r2SCAN gives an O atom (bonded to 1 In, 1 Ga and 1 Zn; to 2 In, 1 Ga and 1 Zn without the defect; 2.47 Å from the defect) at interstitial H (charge -1; as H on metal; nearest metals In at 1.9 Å, In at 2.2 Å, Ga at 2.6 Å, Ga at 2.6 Å and Zn at 2.8 Å) in amorphous InGaZnO4 (remark: such values missed their lab check; a learned potential made the glass; usually not the lowest form at this charge) a ¹⁷O QCC (C_Q) of 4.13 MHz and an EFG asymmetry parameter η of 0.38. HSE06+D3(BJ)//r2SCAN+rVV10 predicts that a cluster of 2 molybdenum atoms on the (100) face of silicon (2×1 reconstruction), with one NH2 and one H coadsorbed on every dimer and all NH2 lined up on one side of the row (lowest-energy structure found, surface reactions included) (remark: the same calculation in r2SCAN+rVV10 missed its lab check; may include a change of the surface itself; an atom lies within the surface; it reacts with the surface, and a lower structure may well be missing) has a per-atom atomization energy of the supported cluster, to free atoms and the bare surface of 3.72 eV. r2SCAN+rVV10//rev-vdW-DF2 gives the reaction Ru(acac)3(g) + 9 H2O(g) → Ru(s) + 15 CO(g) + 39/2 H2(g) (acac: acetylacetonate) (remark: this method missed its lab check, putting depositions too far uphill) an electronic energy change of the reaction, ΔE of 27.14 eV, a ΔG at 200 °C with each gas at 1 bar of 6.59 eV, a ΔG at 300 °C with each gas at 1 bar of 3.27 eV and a ΔG at 400 °C with each gas at 1 bar of -0.09 eV. r2SCAN+rVV10 gives the etch step (*O)3Si(OH) + HF(g) → (*O)2SiF(OH) + *OH (HF breaking the Si-O back bond) on amorphous SiO2 terminated by -OSi(CH₃)₃ at 2.1 nm⁻² and -OH at 2.1 nm⁻² (at the silicon atom originally bound to oxygen at 1.60, 1.61, 1.62 and 1.65 Å, with the 1.60 Å bond being cleaved, 1.45 nm² slab model) (remark: one patch of a glass that a learned potential made; one site of one small amorphous model) a vacuum-aligned HOMO level of the starting slab of -7.00 eV, a lowest unoccupied orbital energy of the initial slab on the absolute vacuum scale of -1.40 eV, an outward dipole moment of the cell at the TS relative to the unreacted surface of 0.00 e Å and a Hirshfeld atomic charge q(Si) of the reacting atom at the TS of 0.55 e. r2SCAN + one-dimensional multiphonon theory with HSE06 coupling gives a vacancy–Zr defect pair (Vac_O–Zr_Hf) in monoclinic hafnia (space group P2_1/c) (O sublattice position coordinated by 3 Hf atoms, mean separation 2.08 Å, total spin magnetization 1 μB (charge state +1), 0 μB (charge state 0), metastable state of the 0 defect) (remark: other routes probably dominate; such values missed their lab check badly, and real capture can be far faster) an electron trapping cross-section at 300 K, direct multiphonon mechanism, trap charge +1 before capture of 9e-16 cm².